## Ge2Sc2Te5 in P-3m1, trigonal, ε_biax = +3% in the (0001) plane, all other strains zero
rev-vdW-DF2 results
mean distance to the nearest neighbour: 2.954 Å
shortest distance from Te to its first shell of neighbours: 2.871 Å
longest distance from Te to its first shell of neighbours: 3.112 Å

## GeHfO8Ti2 in Pmm2, orthorhombic, keeping the HfZrTi2O8 lattice
PBEsol results
computed smallest direct gap: 1.375 eV

## MgPbS2 in P-4m2
MACE-MPA-0 (machine-learned potential) results
volume: 29.3 Å³ per atom

## NbO10Ta2V in Pm, monoclinic
HSE06 results
computed smallest direct gap: 3.017 eV

## CdI2, isolated sheet, in-plane strain: -0.8%, biaxial
HSE06 results
computed smallest direct gap: 3.730 eV

## thortveitite-type Ge2In2O7 in C2/m, monoclinic, [100]–[010] shear strain: +5.4%
PBEsol results
electron effective mass: 0.24 electron masses

## AlGa5N6 in P31m, trigonal, ε_biax = +4.5% in the (0001) plane, all other strains zero
WC results
computed band gap: 1.58 eV

## B6N5P in Cm, +2.4% biaxial strain in the (001) plane
LDA results
computed band gap: 1.87 eV

## AlGa2N3 in P3m1, trigonal
SevenNet-0 (machine-learned potential) results
bulk modulus: 188 GPa

## SSe2TeZn4 in P3m1, trigonal
PBE+D3(BJ) results
formation energy: -0.60 eV per atom

## PtSn4Te10 in P-3m1, trigonal
PBEsol results
density of states within about 0.4 eV of the Fermi level: 0.553 states/eV per atom

## AlBNP in P3m1, trigonal, -1% (0001) biaxial strain
LDA results
volume: 11.0 Å³ per atom

## MnPtNi6 in P4/mmm
LDA results
remark: doubtful
formation energy: -0.02 eV per atom

## Ge4SiSn in Imm2, orthorhombic
r2SCAN results
computed band gap: 0.22 eV

## monoclinic Cr3Se4, +0.8% uniaxial deformation along [010]
PET-OMat-S (machine-learned potential) results
energy relative to the unstrained cell: 0.365 meV/atom
uniaxial stress, positive in tension: 0.696 GPa

## HfO6Pb2Ti in I4mm, tetragonal
r2SCAN results
remark: without LO-TO splitting
highest zone-center phonon: 816 cm⁻¹

## SSe5V2Zr in P3m1, trigonal, ε_biax = -3.6% in the (0001) plane, all other strains zero
r2SCAN results
magnetic moment: 0.23 μB per atom

## wurtzite AlAs in P6_3mc, hexagonal
r2SCAN+D3(BJ) results
lowest optical phonon at the zone centre (negative if imaginary): 75.29 cm⁻¹
mean electronic relative permittivity: 8.162
measured: AlAs (F-43m): electronic permittivity 8.16 (300 K)

## Zn2TeSe in P3m1
Stillinger-Weber (force field) results
volume: 25.6 Å³ per atom

## cubic Laves phase Co2Ti
PBEsol results
lattice constant a: 6.563 Å
density: 7.787 g/cm³
mean distance to the nearest neighbour: 2.454 Å
shortest distance from Co to its first shell of neighbours: 2.321 Å
longest distance from Co to its first shell of neighbours: 2.321 Å
measured: a = 6.69 Å (MgCu2 type (C15))

## fct CoPt
PBEsol results
remark: doubtful: it includes the strain energy of another functional's geometry
energy relative to the CsCl type structure: -194.8 meV/atom

## ZrTi3NbN5 in I4mm, -1.5% biaxial strain in the (001) plane
PET-OMat-S (machine-learned potential) results
energy relative to the unstrained cell: 8.952 meV/atom
mean in-plane stress, positive in tension: -8.688 GPa

## AlAs3Ga2 in Imm2, orthorhombic, -0.8% (001) biaxial strain
HSEsol results
computed smallest direct gap: 1.709 eV

## AgAu2Bi in F-43m, cubic
PBEsol results
formation energy: 0.10 eV per atom

## O5TaV in Pm, monoclinic, at 4.5 gigapascals
r2SCAN+rVV10 results
hole mass (harmonic mean over directions): 1.828 m_e

## cubic perovskite SrNbO3 in Pm-3m, +2.4% uniaxial strain along [111], other dimensions held
PBE results
computed band gap: 0.00 eV

## Al3AsP2 in P3m1, trigonal
PBE0 results
computed band gap: 2.71 eV

## Br2K2P2Zn3 in Ima2, orthorhombic
PET-MAD-S 1.6 (machine-learned potential) results
lowest optical phonon at the zone centre (negative if imaginary): 10.34 cm⁻¹

## La2RuFeSi2 in P-4m2
WC results
density of states within about 0.2 eV of the Fermi level: 0.812 states/eV per atom

## sinoite (N2OSi2), -1.2% (001) biaxial strain
PET-OMat-S (machine-learned potential) results
energy relative to the unstrained cell: 3.748 meV/atom
mean in-plane stress, positive in tension: -3.709 GPa

## Ba2O6SnTi in P4/mmm, tetragonal
BLYP results
computed smallest direct gap: 3.024 eV

## VWO5 in I4mm
RPBE results
remark: doubtful: it includes the strain energy of another functional's geometry
formation energy: -1.94 eV per atom